At the PET-OMat-S (machine-learned potential) level, SnNiCu₂ (Amm2) (+2% (001) biaxial strain, out-of-plane dimension fixed) shows a strain energy of 9.271 meV per atom and a mean biaxial stress (tension positive) of 5.050 GPa.
According to EAM (force field), Fe2PtPd3Ni2 (Amm2) (+2.4% uniaxial strain along [010]) has a strain energy of 2.103 meV per atom and a longitudinal stress in uniaxial tension (+) or compression (−) of 2.228 GPa.
According to GFN1-xTB (tight binding), 2H-Si₀.₅Ge₀.₅ (under biaxial strain of +3% in the (0001) plane) has a strain energy of 19.65 meV per atom and a mean biaxial stress (tension positive) of 4.251 GPa.
At the PET-OMat-S (machine-learned potential) level, Pb₃S₂Se (P3̄m1) (under biaxial strain of -2% in the (0001) plane) shows a strain energy of 4.532 meV per atom and a mean biaxial stress (tension positive) of -1.307 GPa.
At the PET-OMat-S (machine-learned potential) level, TiSi₅C₆ (P3m1) (-1% [112̄0] uniaxial strain) shows a strain energy of 1.352 meV per atom and a longitudinal stress in uniaxial tension (+) or compression (−) of -3.974 GPa.
According to PBE, Al₄Ga₂AsPSb₄ (P3m1) (-2.4% (0001) biaxial strain, out-of-plane dimension fixed) has a strain energy of 14.18 meV per atom and a mean biaxial stress (tension positive) of -3.596 GPa.
At the PET-OMat-S (machine-learned potential) level, NiCo₂RuSi₈ (R3m) (under biaxial strain of +0.75% in the (0001) plane) shows a strain energy of 0.807 meV per atom and a mean biaxial stress (tension positive) of 1.229 GPa.
According to PET-MAD-S 1.6 (machine-learned potential), B1 lead sulfide (+3.6% [111] uniaxial strain) has a strain energy of 4.860 meV per atom and a longitudinal stress in uniaxial tension (+) or compression (−) of 1.663 GPa.
According to SevenNet-0 (machine-learned potential), GeSi3O8 (C2/m) (-2.4% biaxial strain in the (001) plane, other dimensions held) has a strain energy of 21.38 meV per atom and a mean biaxial stress (tension positive) of -17.19 GPa.
At the PET-OMat-S (machine-learned potential) level, Ti₄CN₃ (Cmmm) (under biaxial strain of +0.8% in the (010) plane) shows a strain energy of 2.190 meV per atom and a mean biaxial stress (tension positive) of 4.385 GPa.
According to LDA, ordered Sc₀.₅In₀.₅N (R3̄m) (-2.25% [0001] uniaxial strain) has a strain energy of 6.058 meV per atom and a longitudinal stress in uniaxial tension (+) or compression (−) of -7.343 GPa.
At the PET-MAD-S 1.6 (machine-learned potential) level, antifluorite lithium telluride (Fm3̄m) (+2.25% [001] uniaxial strain) shows a strain energy of 1.475 meV per atom and a longitudinal stress in uniaxial tension (+) or compression (−) of 0.903 GPa.
According to PET-OMat-S (machine-learned potential), GaAlN2 (P3m1) (+1% biaxial strain in the (0001) plane) has a strain energy of 2.888 meV per atom and a mean biaxial stress (tension positive) of 4.073 GPa.
According to SevenNet-l3i5 (machine-learned potential), MnCdTe₂ (Cm) (-1.5% [100] uniaxial strain) has a strain energy of 0.710 meV per atom and a longitudinal stress in uniaxial tension (+) or compression (−) of -0.437 GPa.
At the GFN1-xTB (tight binding) level, MoW₃S₃Se₅ (Cm) (under biaxial strain of -0.8% in the (100) plane) shows a strain energy of 1.471 meV per atom and a mean biaxial stress (tension positive) of -1.646 GPa.
At the GFN1-xTB (tight binding) level, wurtzite beryllium telluride (under biaxial strain of -1.2% in the (0001) plane) shows a strain energy of 4.197 meV per atom and a mean biaxial stress (tension positive) of -2.682 GPa.
According to rev-vdW-DF2, Sc₂Ge₂Te₅ (P3̄m1) (+1% [11̄00] uniaxial strain) has a strain energy of 0.557 meV per atom and a longitudinal stress in uniaxial tension (+) or compression (−) of 0.654 GPa.
According to r2SCAN, GaScGeSiO₇ (P1) (under biaxial strain of -1% in the (001) plane) has a strain energy of 1.725 meV per atom and a mean biaxial stress (tension positive) of -2.538 GPa.
According to PBEsol, ordered Sn₁.₅Ge₁.₅N₄ (P6̄) (under uniaxial strain of +2% in the [11̄00] direction, other dimensions fixed) has a strain energy of 2.678 meV per atom and a longitudinal stress in uniaxial tension (+) or compression (−) of 3.330 GPa.
According to PBE+D3, lithium zinc nitride (F4̄3m) (under biaxial strain of -0.8% in the (110) plane) has a strain energy of 1.440 meV per atom and a mean biaxial stress (tension positive) of -2.798 GPa.
At the PET-OMAD-S+D3(BJ) (machine-learned potential) level, Cd₂AsCl (P3m1) (under biaxial strain of -1.2% in the (0001) plane) shows a strain energy of 2.331 meV per atom and a mean biaxial stress (tension positive) of -1.177 GPa.
According to PBE, HfSnPb₂O₆ (R3m) (-3% [112̄0] uniaxial strain) has a strain energy of 7.924 meV per atom and a longitudinal stress in uniaxial tension (+) or compression (−) of -5.699 GPa.
According to PET-OMat-S (machine-learned potential), PdPtFe₆ (P4/mmm) ([100]–[001] shear strain: +2.4%) has a strain energy of 1.615 meV per atom and a shearing stress (τ) of 1.673 GPa.
At the PBEsol level, ordered Zr₀.₅Ti₀.₅O₂ (Pmn2₁) (+1.6% (010) biaxial strain, out-of-plane dimension fixed) (remark: doubtful) shows a strain energy of 7.567 meV per atom.